DFT results

| compound | symmetry | case | theory | remark | result | experiment |
|---|---|---|---|---|---|---|
| Ti$_{3}$HfO$_{8}$ | Cm | +1.2% biaxial strain parallel to (010) | DFT (PBEsol) | doubtful | mean electron effective mass 2.39 electron masses | - |
| Al$_{4}$PAs$_{2}$Sb | Pmm2 | uniaxial strain ∥ [100]: +0.8% | HSE06@PBE | - | calculated band gap 1.3 eV | - |
| Y$_{2}$O$_{3}$ | R-3c | +1.5% (0001) biaxial strain, out-of-plane dimension fixed | HSE06@PBE | - | calculated smallest direct gap 5.946 eV | unstrained Y2O3 (Ia-3): band gap = 5.5 eV |
| Al₅CuMoW | P4/mmm, No. 123 | - | PW91 | doubtful | density of states within about 0.2 eV of the Fermi level 0.129 states/eV per atom | - |